{"compound": "amorphous Tm0.9Ta0.1O1.6 on GaN", "method": "r²SCAN", "remark": "a learned potential made the glass", "density ρ of the insulating film [g/cm3]": 8.901, "optical permittivity of the dielectric": 3.773}
{"compound": "amorphous Hf0.7Sm0.3O1.85 on top of 4H-SiC", "method": "r²SCAN", "remark": "a learned potential made the glass", "density ρ of the insulating film [g/cm3]": 8.267, "optical permittivity of the dielectric": 3.978}
{"compound": "amorphous Ti0.3Zr0.7O2 on top of 4H-SiC", "method": "r²SCAN", "remark": "a learned potential made the glass", "density ρ of the insulating film [g/cm3]": 4.862, "optical permittivity of the dielectric": 4.776}
{"compound": "amorphous Y0.7Si0.3O1.65 on top of GaN", "method": "r²SCAN", "remark": "a learned potential made the glass", "density ρ of the insulating film [g/cm3]": 4.330, "optical permittivity of the dielectric": 3.310}
{"compound": "amorphous Si0.6La0.4O1.8 on top of Si", "method": "r²SCAN", "remark": "a learned potential made the glass; this method failed its lab check", "density ρ of the insulating film [g/cm3]": 4.076, "optical permittivity of the dielectric": 2.962}
{"compound": "amorphous Ge0.9Sc0.1O1.42N0.35 on top of 4H-SiC", "method": "r²SCAN", "remark": "a learned potential made the glass", "density ρ of the insulating film [g/cm3]": 3.925, "optical permittivity of the dielectric": 3.097}
{"compound": "amorphous Al0.6Ge0.4O1.7 on top of Si", "method": "r²SCAN", "remark": "a learned potential made the glass; this method failed its lab check", "density ρ of the insulating film [g/cm3]": 3.265, "optical permittivity of the dielectric": 2.612}
{"compound": "amorphous Zr0.6Al0.4O1.1N0.47 on 4H-SiC", "method": "r²SCAN", "remark": "a learned potential made the glass", "density ρ of the insulating film [g/cm3]": 4.588, "optical permittivity of the dielectric": 4.735}
{"compound": "amorphous Si0.6Al0.4O1.1N0.47 on top of GaN", "method": "r²SCAN", "remark": "a learned potential made the glass", "density ρ of the insulating film [g/cm3]": 2.559, "optical permittivity of the dielectric": 2.725}
{"compound": "amorphous La0.6Ga0.4O1.5 on top of 4H-SiC", "method": "r²SCAN", "remark": "a learned potential made the glass", "density ρ of the insulating film [g/cm3]": 5.566, "optical permittivity of the dielectric": 3.756}
{"compound": "amorphous Sm0.7B0.3O1.5 on top of Si", "method": "r²SCAN", "remark": "a learned potential made the glass; this method failed its lab check", "density ρ of the insulating film [g/cm3]": 6.052, "optical permittivity of the dielectric": 3.505}
{"compound": "amorphous Y0.6Al0.4O1.5 on SiGe", "method": "r²SCAN", "remark": "a learned potential made the glass; this method failed its lab check", "density ρ of the insulating film [g/cm3]": 4.285, "optical permittivity of the dielectric": 3.353}